With r²SCAN ΔSCF on r²SCAN+rVV10 geometries, we obtain for a surface Ti atom (bonded to 5 O, and to O of the adsorbate; 0.7 Å below the adsorbate-free surface's top heavy atom) beside intact adsorbed SiMe3(OMe) on pristine anatase TiO2(101) (adsorbed at an areal density of 0.86/nm²) (remark: its lab check passed, but had no case like this; less sure, as electrons probably drifted into a level that the hole pulls down; less sure for a transition metal in a compound) a core-level Ti 2p3/2 binding-energy shift (relative to the substrate's own line) of 0.04 eV and a final-state (screening) part of the Ti 2p3/2 shift (relative to the substrate's own line) of 0.16 eV. With PBEsol ΔSCF on r²SCAN+rVV10 geometries, we obtain for a surface Ti atom (bonded to H and 8 Si, and to Si of the adsorbate; 0.1 Å below the adsorbate-free surface's top heavy atom) beside intact adsorbed SiH2(NHtBu)2 on pristine (001) facet of C54-type TiSi2 (adsorbed at an areal density of 0.64/nm²) (remark: its lab check passed, but had no case like this; the thin slab distorts; the surface is metastable, as it has a lower form; at best metastable, as a reacted form is lower) a core-level Ti 2p3/2 binding-energy shift (relative to the substrate's own line) of 0.38 eV.